DFT results

An O atom (bonded to 4 In; 3.90 Å from the defect) at interstitial H (charge +1; as a hydroxyl; nearest metals In at 2.5 Å, In at 2.6 Å, Ga at 2.6 Å, In at 3.0 Å and In at 3.3 Å) in In-Ga-O in the amorphous phase (In:Ga at. ratio 2:1) was studied in LAK on r²SCAN geometries (remark: such values missed their lab check; a learned potential made the glass), where its ¹⁷O quadrupolar coupling constant C_Q equals 1.84 MHz.